DFT results

crystal & symmetry & method & result \\
\hline
CeGa & Cmcm & r2SCAN meta-GGA & 5d-projected electron count per Ce site in the occupied bands 2.1; centre of gravity of the occupied Ce 5d states with respect to the Fermi energy -1.39 eV; 4f-projected electron count per Ce site in the occupied bands 1.1; centre of gravity of the occupied Ce 4f states with respect to the Fermi energy -0.34 eV; 4s-projected electron count per Ga site in the occupied bands 1.1; centre of gravity of the occupied Ga 4s states with respect to the Fermi energy -5.90 eV \\
SrCo2(AsO4)2 & P-1 & r²SCAN+U & 2p-projected electron count per O site in the occupied bands 5.1; DOS-weighted average of E − E_VBM over occupied O 2p states -3.18 eV \\
Mg₂WMoO₆ & P1, no. 1 & r²SCAN+U & 5d-projected electron count per W site in the occupied bands 3.2; DOS-weighted average of E − E_VBM over occupied W 5d states -5.31 eV; 4d-projected electron count per Mo site in the occupied bands 4.1; DOS-weighted average of E − E_VBM over occupied Mo 4d states -3.30 eV; 2p-projected electron count per O site in the occupied bands 5.1; DOS-weighted average of E − E_VBM over occupied O 2p states -4.51 eV \\
La₃Pt₂Al₄ & C2/m, no. 12 & r2SCAN meta-GGA & 5d-projected electron count per La site in the occupied bands 2.1; centre of gravity of the occupied La 5d states with respect to the Fermi energy -1.94 eV; 4f-projected electron count per La site in the occupied bands 0.1; centre of gravity of the occupied La 4f states with respect to the Fermi energy -1.55 eV; 5d-projected electron count per Pt site in the occupied bands 9.0; centre of gravity of the occupied Pt 5d states with respect to the Fermi energy -3.71 eV \\
MgCd₂O₃ & Cc, no. 9 & r2SCAN meta-GGA & 4d-projected electron count per Cd site in the occupied bands 9.9; DOS-weighted average of E − E_VBM over occupied Cd 4d states -6.34 eV; 2p-projected electron count per O site in the occupied bands 5.4; DOS-weighted average of E − E_VBM over occupied O 2p states -1.70 eV \\
Ag₄Zn₅Al₂ & P2/m, no. 10 & r2SCAN meta-GGA & 4d-projected electron count per Ag site in the occupied bands 9.8; centre of gravity of the occupied Ag 4d states with respect to the Fermi energy -5.67 eV; 3d-projected electron count per Zn site in the occupied bands 10; centre of gravity of the occupied Zn 3d states with respect to the Fermi energy -7.90 eV; 3p-projected electron count per Al site in the occupied bands 2.8; centre of gravity of the occupied Al 3p states with respect to the Fermi energy -4.18 eV \\
Sc₃SnSe₂ & Immm, no. 71 & r2SCAN meta-GGA & 3d-projected electron count per Sc site in the occupied bands 1.9; centre of gravity of the occupied Sc 3d states with respect to the Fermi energy -2.89 eV; 5s-projected electron count per Sn site in the occupied bands 1.4; centre of gravity of the occupied Sn 5s states with respect to the Fermi energy -7.85 eV; 5p-projected electron count per Sn site in the occupied bands 3.4; centre of gravity of the occupied Sn 5p states with respect to the Fermi energy -2.18 eV \\
CeAu₂Cl₆ & C2/c, no. 15 & r²SCAN+rVV10 & 5d-projected electron count per Ce site in the occupied bands 1.9; 4f-projected electron count per Ce site in the occupied bands 1.0; centre of gravity of the occupied Ce 4f states with respect to the Fermi energy -1.93 eV; 5d-projected electron count per Au site in the occupied bands 9.6; centre of gravity of the occupied Au 5d states with respect to the Fermi energy -2.43 eV; 3p-projected electron count per Cl site in the occupied bands 5.3 \\